DFT results

At the PBEsol+D3 level, a nanosheet of GeSeTe (#25) (5 ML) shows an electronic density of states near the Fermi level (within about 0.2 eV) of 0.338 states/eV per atom.

At the DFT (PBEsol) level, a (10$\bar{1}$0)-oriented La$_{3}$ZnAl$_{3}$Si$_{2}$ surface (#189) (12.5 Å thick layer) shows an electronic density of states near the Fermi level (within about 0.2 eV) of 0.381 states/eV per atom.

According to DFT (PBEsol), Zr2ZnIn (Pmmm) has an electronic density of states near the Fermi level (within about 0.2 eV) of 0.710 states/eV per atom and an average band velocity magnitude at E$_{F}$ of 3.662 10⁵ m/s.

At the hybrid DFT (HSE06) level, a film with its surfaces parallel to the (110) planes of PdNi$_{4}$ (~9 Å thick ({100} of the parent cubic lattice), outermost Pd replaced by Fe) (remark: doubtful: the run may have ended in a false, metastable or unconverged electronic or spin state) shows an electronic density of states near the Fermi level (within about 0.2 eV) of 0.244 states/eV per atom, a spin polarisation in the vicinity of the Fermi level of -11.48 % and a largest on-site spin moment of 3.492 Bohr magnetons.

At the hybrid DFT (HSE06) level, TaRu$_{3}$Al$_{2}$ (#123) shows an electronic density of states near the Fermi level (within about 0.2 eV) of 0.248 states/eV per atom.

At the hybrid DFT (HSE06) level, a (1 1 0)-oriented Y$_{5}$Cu$_{4}$Al surface (#123) (9.7 Å thick layer) shows an electronic density of states near the Fermi level (within about 0.2 eV) of 0.686 states/eV per atom.

At the DFT (PBEsol) level, a film with its surfaces parallel to the (010) planes of ScHfAu$_{4}$ (film thickness ca. 9 Å, Miller indices {100} in the underlying tetragonal lattice, Pt substitution at the outermost Au positions) shows an electronic density of states near the Fermi level (within about 0.2 eV) of 0.646 states/eV per atom.

At the r²SCAN+SOC level, the (110) surface of Zr2TiAl (Fm-3m) (4.8 Å film) shows an electronic density of states near the Fermi level (within about 0.2 eV) of 1.087 states/eV per atom, a largest on-site spin moment of 1.324 Bohr magnetons and a maximum absolute site-resolved orbital moment m$_{orb}$ of 0.027 Bohr magnetons.

According to hybrid DFT (HSE06), a (010) film of Ni5Si (about 11 Å thick, with Cu for the outermost Ni) has an electronic density of states near the Fermi level (within about 0.2 eV) of 0.453 states/eV per atom.

According to BEEF-vdW, a (11$\bar{2}$0)-oriented CoAg$_{3}$Cu$_{2}$ surface (#156) (4.1 Å thick layer) (remark: doubtful) has an electronic density of states near the Fermi level (within about 0.2 eV) of 0.520 states/eV per atom.

At the r²SCAN+rVV10 level, a (0001)-oriented RhAl$_{3}$ surface (#194) (3.9 Å thick layer) shows an electronic density of states near the Fermi level (within about 0.2 eV) of 1.397 states/eV per atom.

According to rev-vdW-DF2, a (11-20) film of CaCu2Al (about 10 Å thick) has an electronic density of states near the Fermi level (within about 0.2 eV) of 0.569 states/eV per atom.

According to DFT (LDA), a film with its surfaces parallel to the (11$\bar{2}$0) planes of VO (thickness: approx. 9 Å) has an electronic density of states near the Fermi level (within about 0.2 eV) of 0.779 states/eV per atom, a spin polarisation in the vicinity of the Fermi level of 16.67 % and a largest on-site spin moment of 0.795 Bohr magnetons.

According to hybrid DFT (HSE06), a (11$\bar{2}$0)-oriented Hf$_{6}$CN$_{2}$ surface (#162) (5.6 Å thick layer) has an electronic density of states near the Fermi level (within about 0.2 eV) of 0.811 states/eV per atom.

At the r²SCAN+SOC level, the (101) surface of Nb5Mo4Ru (P4/mmm) (12.5 Å film) shows an electronic density of states near the Fermi level (within about 0.2 eV) of 0.768 states/eV per atom.

According to hybrid DFT (HSE06), a (1 1 0)-oriented Ca$_{2}$MgAu surface (#123) (7.6 Å thick layer) (remark: doubtful) has an electronic density of states near the Fermi level (within about 0.2 eV) of 0.729 states/eV per atom.